Calculated properties

RbSc5Te8 [C2/m] by HSE06+SOC -> intrinsic carrier conc. (T = 600 K) 5.3e+16 cm^-3, intrinsic carrier conc. (T = 900 K) 1.2e+18 cm^-3
TlP5 [Pmc21] by r2SCAN+SOC (remark: The undoped crystal's own electrons and holes change the coefficient by 10 μV/K or more up to 10¹⁸ per cm³ at 900 K, and the second set's often at heavier doping and lower temperature too. Those values hang on the gap, and on giving electrons and holes the same relaxation time. r2SCAN usually makes a gap too narrow. HSE06 gives these bands a gap of 1.67 eV) -> intrinsic carrier conc. (T = 900 K) 8.2e+16 cm^-3
MgHg3Te4 [P-43m] by HSE06+SOC -> intrinsic carrier conc. (T = 300 K) 2.2e+14 cm^-3, intrinsic carrier conc. (T = 600 K) 6.8e+16 cm^-3, intrinsic carrier conc. (T = 900 K) 6.3e+17 cm^-3
orthorhombic Ba5In4Te4S7 [Imm2] by r2SCAN+SOC -> intrinsic carrier conc. (T = 900 K) 1.8e+15 cm^-3
famatinite Cu3SbS4 [I-42m] by HSE06+SOC -> intrinsic carrier conc. (T = 300 K) 4.4e+15 cm^-3, intrinsic carrier conc. (T = 600 K) 1.1e+18 cm^-3, intrinsic carrier conc. (T = 900 K) 9.7e+18 cm^-3
rhombohedral CaBiO3 [R3] by HSE06+SOC -> intrinsic carrier conc. (T = 900 K) 1.2e+16 cm^-3
tetragonal HgZnTe2 [P-4m2] by r2SCAN+SOC (remark: The undoped crystal's own electrons and holes change the coefficient by 10 μV/K or more up to 10¹⁸ per cm³ at 600 K and up to 10¹⁹ at 900 K, and the second set's often at heavier doping and lower temperature too. Those values, of which some even have their sign reversed, hang on the gap, and on giving electrons and holes the same relaxation time. r2SCAN usually makes a gap too narrow. HSE06 gives these bands a gap of 0.67 eV) -> intrinsic carrier conc. (T = 300 K) 3e+15 cm^-3, intrinsic carrier conc. (T = 600 K) 2.1e+17 cm^-3, intrinsic carrier conc. (T = 900 K) 1.3e+18 cm^-3
chalcopyrite Ga2AsP [I-42d] by r2SCAN+SOC -> intrinsic carrier conc. (T = 900 K) 4.2e+15 cm^-3
monoclinic Cu2HgSiTe2Se2 [C2] by r2SCAN+SOC (remark: The undoped crystal's own electrons and holes change the coefficient by 10 μV/K or more up to 10¹⁹ per cm³ at 600 K and up to 10²⁰ at 900 K, and the second set's often at heavier doping and lower temperature too. Those values, of which some even have their sign reversed, hang on the gap, and on giving electrons and holes the same relaxation time. r2SCAN usually makes a gap too narrow. HSE06 gives these bands a gap of 0.76 eV) -> intrinsic carrier conc. (T = 300 K) 4.2e+16 cm^-3, intrinsic carrier conc. (T = 600 K) 1.3e+18 cm^-3, intrinsic carrier conc. (T = 900 K) 7.4e+18 cm^-3
orthorhombic SrYCuTe2Se [Cmcm] by r2SCAN+SOC (remark: The undoped crystal's own electrons and holes change the coefficient by 10 μV/K or more up to 10¹⁸ per cm³ at 900 K, and the second set's often at heavier doping and lower temperature too. Those values hang on the gap, and on giving electrons and holes the same relaxation time. r2SCAN usually makes a gap too narrow. HSE06 gives these bands a gap of 1.10 eV) -> intrinsic carrier conc. (T = 600 K) 2.2e+16 cm^-3, intrinsic carrier conc. (T = 900 K) 5.2e+17 cm^-3
tetragonal In2AlSb3 [I-4m2] by r2SCAN+SOC (remark: The undoped crystal's own electrons and holes change the coefficient by 10 μV/K or more up to 10¹⁹ per cm³ at 900 K, and the second set's often at heavier doping and lower temperature too. Those values hang on the gap, and on giving electrons and holes the same relaxation time. r2SCAN usually makes a gap too narrow. HSE06 gives these bands a gap of 0.70 eV) -> intrinsic carrier conc. (T = 300 K) 6.6e+13 cm^-3, intrinsic carrier conc. (T = 600 K) 3.3e+16 cm^-3, intrinsic carrier conc. (T = 900 K) 4.8e+17 cm^-3
orthorhombic BaMg5Si3 [Cmcm] by HSE06+SOC -> intrinsic carrier conc. (T = 300 K) 3.6e+18 cm^-3, intrinsic carrier conc. (T = 600 K) 2.1e+19 cm^-3, intrinsic carrier conc. (T = 900 K) 5.2e+19 cm^-3
orthorhombic CaRh2O4 [Pnma] by r2SCAN+SOC (remark: The undoped crystal's own electrons and holes change the coefficient by 10 μV/K or more up to 10¹⁹ per cm³ at 900 K, and the second set's often at heavier doping and lower temperature too. Those values, of which some even have their sign reversed, hang on the gap, and on giving electrons and holes the same relaxation time. r2SCAN usually makes a gap too narrow. HSE06 gives these bands a gap of 2.76 eV; The holes are so heavy that they may hop rather than move in bands, which the calculation assumes) -> intrinsic carrier conc. (T = 900 K) 4.9e+17 cm^-3
tetragonal Ba2LaZn2TaO8 [P4/mmm] by HSE06+SOC -> intrinsic carrier conc. (T = 600 K) 3.9e+14 cm^-3, intrinsic carrier conc. (T = 900 K) 3.8e+16 cm^-3
monoclinic Ba3AsN [C2/m] by r2SCAN+SOC -> intrinsic carrier conc. (T = 600 K) 3.1e+14 cm^-3, intrinsic carrier conc. (T = 900 K) 4.2e+16 cm^-3
ScSe2 [C2/m] by r2SCAN+SOC (remark: The undoped crystal's own electrons and holes change the coefficient by 10 μV/K or more up to 10¹⁸ per cm³ at 900 K, and the second set's often at heavier doping and lower temperature too. Those values hang on the gap, and on giving electrons and holes the same relaxation time. r2SCAN usually makes a gap too narrow. HSE06 gives these bands a gap of 1.90 eV) -> intrinsic carrier conc. (T = 900 K) 7.5e+16 cm^-3